Calculated properties

Task: estimate the ωB97M-V//ωB97X-D3(BJ) result for the gas-phase dissociative ionization e⁻ + SnCl2(NH2) → SnCl(NH2) + Cl⁺ + 2 e⁻ (remark: not checked against measurements).
Answer: thermochemical threshold energy at 0 K 14.91 eV

Q: What does HSE06 on r²SCAN geometries give for an In atom (bonded to 6 O; 3.82 Å from the defect) at an O vacancy holding two H (charge 0; as two H on metals; the missing O was bonded to 3 In and 1 Zn; nearest metals In at 2.1 Å, In at 2.2 Å, Zn at 2.3 Å, In at 3.1 Å and In at 3.2 Å) in In-Ga-Zn oxide (amorphous, 10:1:1 metal atomic ratio) (remark: such values missed their lab check, which had only other elements; a learned potential made the glass)?
A: The quadrupole coupling C_Q of ¹¹⁵In is -234 MHz.

Task: estimate the rev-vdW-DF2//r²SCAN+rVV10 result for the reaction O-AlMe(OiPr)* + H2O → O-Al(OH)(OiPr)* + CH4 (co-reactant's ligand exchange; following O-H* + AlMe2(OiPr) → O-AlMe(OiPr)* + CH4; the grafted Al is bonded to one O and one OH of the surface) on α-Al2O3(0001), hydroxylated, 15.3 bridging OH groups/nm² (1.37 nm² cell) (remark: not checked against measurements).
Answer: adsorption energy before reaction (negative if bound) -0.77 eV, reaction energy (from the separated reactants to the separated products) -1.48 eV, reaction energy (from the separated reactants to the adsorbed products, before desorption) -1.69 eV and desorption energy of the gaseous product 0.21 eV

Q: What does ωB97M-V//ωB97X-D3(BJ) give for gaseous GaF3(CO) (name: carbonyltrifluorogallium)?
A: The F 2p share of the orbital emptied by vertical ionization is 100 % and the root-mean-square radius of the orbital emptied by vertical ionization is 1.9 Å.

Q: What does HSE06 on r²SCAN geometries give for an H atom (neighbours Zn at 1.75 Å (which has 4 O), Zn at 1.90 Å (4 O); nearest O at 2.20 and 2.38 Å) with the most spin in its sphere at interstitial H (charge 0; as H on metal; nearest metals Zn at 1.7 Å, Zn at 1.9 Å, In at 2.7 Å, Ga at 3.1 Å and In at 3.3 Å) in amorphous In-Ga-Zn oxide (In:Ga:Zn = 3:1:2) (remark: a learned potential made the glass; the structure isn't a minimum in HSE06; this form is never the stable one in HSE06)?
A: The isotropic ¹H hyperfine coupling is 899 MHz, the principal ¹H hyperfine value (smallest in size) is 895 MHz, the principal ¹H hyperfine value (middle in size) is 899 MHz and the principal ¹H hyperfine value (largest in size) is 902 MHz.

Q: What does PBEsol + defect scattering theory give for off-center O on Ni's site in NiSi (space group Pnma) (remark: not checked against measurements)?
A: The residual resistivity in the dilute limit (averaged over directions) is 21.3 μΩ cm per at.%.

Task: estimate the r²SCAN-D4/SMD//B3LYP-D4 result for the aqueous GeCl2(OH)-OGeH3 + HF + H3O⁺ reaction (Ge–O cleavage, GeO2 cluster model) (3 further explicit waters, etchant at 1 mol/L, its parts already together, associative path) (remark: this method missed its lab check; in ωB97M-V/SMD it lies below a neighboring minimum, so is no barrier from that side).
Answer: Gibbs energy of the second transition state relative to the separated reactants (H transfer, 25 °C) 20.8 kJ/mol

Task: estimate the r²SCAN+rVV10//rev-vdW-DF2 result for the reaction CCCCC* → CCCC* + C* on Rh(111) (remark: not checked against measurements; the slab's lower magnetic state isn't used).
Answer: reaction energy (each species adsorbed separately) -0.36 eV

Q: What does r²SCAN+rVV10 give for the reaction H(surface) + 1/2 Cl2(g) → Cl(surface) + 1/2 H2(g) on Si(111) with top-site H termination (one H per top Si atom) and 0.9 Cl per nm² substituted for H (1.15 nm² cell) (remark: this method missed its lab check on metals)?
A: The mean reaction energy (from zero up to this coverage) is -1.84 eV.

Q: What does RPBE give for the complex formed by a lattice vacancy and Sn at a substitutional site (VCo–SnCo) in hcp cobalt (in the lowest form on its migration path) (remark: a rival form or path lies close; this method missed its lab check)?
A: The relaxation volume is 5.8 Å³.

Q: What does ωB97M-V//ωB97X-D3(BJ) give for the gas-phase DEA channel Al(SiCl3)Cl2 + e⁻ → AlCl2⁻ + SiCl3 (remark: not checked against measurements)?
A: The thermochemical threshold energy at 0 K is 0.63 eV.

Task: estimate the HSE06 result for Ba on Si's site in α-quartz SiO2 (space group P3221) (remark: this charge state isn't settled).
Answer: distance from the Ba atom to its nearest neighbour, O (charge +2) 2.56 Å, displacement of the Ba atom from the lattice site (charge +2) 1.61 Å, distance from the Ba atom to its nearest neighbour, O (charge +1) 2.32 Å, displacement of the Ba atom from the lattice site (charge +1) 1.50 Å, distance from the Ba atom to its nearest neighbour, O (charge -1) 2.37 Å and displacement of the Ba atom from the lattice site (charge -1) 1.22 Å